DFT results

In experiments on FeO3Ti (R-3), the formation enthalpy is -1239 kJ/mol (ilmenite, 298 K).
Q: What does HSE06 give for ilmenite FeO3Ti in R-3?
A: The formation energy is -2.57 eV/atom.